DFT results

Crystal	Space group	Method	Result
potassium thallium indium fluoride KTlIn₂F₄	#6	PET-MAD-S 1.6 (machine-learned potential)	maximum phonon frequency at Γ (simulation cell) 284.9 cm⁻¹
BaSiClF5	I4mm	DFT (r2SCAN)	maximum phonon frequency at Γ (simulation cell) 741.9 cm⁻¹
chalcopyrite copper gallium disulfide	-	DFT (r2SCAN)	maximum phonon frequency at Γ (simulation cell) 360.7 cm⁻¹
Al₂In₂N₂PAs	#8	PET-OMat-S (machine-learned potential)	maximum phonon frequency at Γ (simulation cell) 650.3 cm⁻¹; mixing energy relative to In₄N₂PAs and Al₄N₂PAs in the Cm structure 11.40 meV atom⁻¹